Task: estimate the DFT (r2SCAN) result for SrRhV₂O₈ (P3̄m1).
Answer: volumetric mass density 3.98 g/cm3

Q: What does r²SCAN+rVV10 give for Ba₂MnGaS₅ (Cmc2₁)?
A: The volumetric mass density is 4.24 g/cm3.

Task: estimate the DFT (r2SCAN) result for Sr₄Ca₅ (I4/mmm).
Answer: volumetric mass density 2.08 g/cm3

Task: estimate the DFT (r2SCAN) result for Sr₆RuIr₂O₁₂ (C2/m).
Answer: volumetric mass density 6.90 g/cm3

Task: estimate the r²SCAN+rVV10 result for K₅AuP₂ (P6₃/mmc) (remark: elastically unstable).
Answer: volumetric mass density 2.98 g/cm3

Q: What does DFT (r2SCAN) give for SrSnO3 (R-3c)?
A: The volumetric mass density is 6.37 g/cm3.
Measurements on SrSnO3 (perovskite, Pnma) find a density of 6.434 g/cm³ (from unit-cell volume).

Task: estimate the r²SCAN+rVV10 result for BiGaSe3 (P21/m) (remark: elastically unstable).
Answer: volumetric mass density 5.72 g/cm3

Q: What does DFT (r2SCAN) give for CeNi9Ge4 (I4/mcm)?
A: The volumetric mass density is 8.77 g/cm3.

Task: estimate the DFT (r2SCAN) result for CsHS2O6F2 (C2/c).
Answer: volumetric mass density 2.88 g/cm3

Q: What does DFT (r2SCAN) give for Bi₃NbO₇ (C222₁)?
A: The volumetric mass density is 8.44 g/cm3.

Task: estimate the DFT (r2SCAN) result for Li₃Ba₂NbN₄ (C2/c).
Answer: volumetric mass density 4.79 g/cm3

Q: What does DFT (r2SCAN) give for La3IrSn3Ge2 (P-62m)?
A: The volumetric mass density is 8.13 g/cm3.